Computed values

r2SCAN ΔSCF run on amorphous phase of In-Ga-Zn-O with 1:3:6 cation stoichiometry, O atom (of a hydroxyl; neighbours Zn at 1.97 Å (which has 4 O), Zn at 2.10 Å (3 O), Zn at 2.12 Å (4 O); H at 0.973 Å; 0.97 Å from the defect) at interstitial H (charge -1; as a hydroxyl; nearest metals Zn at 2.6 Å, Zn at 2.7 Å, Zn at 2.9 Å, Ga at 3.0 Å and In at 3.2 Å) (remark: a learned potential made the glass; it may ionize in a larger cell; metals trap two of the electrons, and in HSE06 such forms are almost never as stable as charge +1; without the cell's charged background, about 0.2 eV higher per unit of positive charge) finished: core-electron binding energy shift ΔCEBE of O 1s from the O mean in the defect-free film = 0.64 eV
LAK on r2SCAN geometries run on GaAs (F-43m) with Ca on 1.56% of the Ga sites (3.4×10²⁰ cm⁻³), periodic array of neutral dopants, at the undoped r2SCAN lattice, no spin-orbit coupling (remark: the same calculation in HSE06 missed its lab check) finished: energy upshift ΔE of the fundamental absorption edge = 0.215 eV
rev-vdW-DF2 run on CH3CH2CH2C on the Co/Si-terminated (110) surface of CoSi2 finished: Bader net charge Q_ads = -1.52 e, ΔΦ upon adsorption (1 adsorbate per 1.21 nm²) = -0.40 eV, highest harmonic wavenumber of the adsorbate = 3014 cm^-1
r2SCAN meta-GGA run on Mg-doped InAlP2 (P-4m2, 1.4×10²¹ cm⁻³, 12.5% of Al sites substituted), ordered alloy, periodically repeated neutral dopants, lattice constants fixed at the undoped r2SCAN values, no SOC (remark: not checked against measurements) finished: Fermi energy measured down from the top of the valence band in the dopant-free host with as many holes and a uniform neutralizing background = 0.294 eV
r2SCAN+rVV10 on r2SCAN geometries run on isolated Co atom dissolved in a-SiOₓ of composition x = 1.5, charge state +1, averaged over cells (remark: not checked against measurements; the glass is a bond-switching model) finished: migration barrier over 10 Å from the lowest-energy site = 1.75 eV
optB88-vdW//rev-vdW-DF2 run on SiHCl2 adsorbed on Si-terminated tetragonal WSi2(112) precovered with 4.0 N(CH3)2 per nm², 1.24 nm² cell (remark: the same calculation in rev-vdW-DF2 missed its lab check on clean surfaces) finished: ΔE_f (vs. HCl(g), SiH4(g), H2(g)) = -2.19 eV
r2SCAN meta-GGA run on Ta2C in P-3m1, Re migration by the vacancy mechanism, on Ta's site, paired with a vacancy of Ta, rich limits set by the pure elements or spontaneous vacancies, ignoring other compounds (remark: this method missed its lab check; a structure wasn't relaxed in its final electronic state; diffusion in real samples may be far faster) finished: Q with thermal equilibrium vacancies (Ta-rich limit) = 9.01 eV, Q with thermal equilibrium vacancies (C-rich limit) = 7.91 eV
HSE06 hybrid DFT run on ferroelectric LiTaO3 in R3c, Ag on Ta's site finished: distance between Ag and its nearest neighbor O in the -1 charge state = 1.98 Å, off-center displacement of Ag (charge state -1) = 0.08 Å, distance between Ag and its nearest neighbor O in the -2 charge state = 2.09 Å, off-center displacement of Ag (charge state -2) = 0.05 Å, distance between Ag and its nearest neighbor O in the -3 charge state = 2.09 Å, off-center displacement of Ag (charge state -3) = 0.01 Å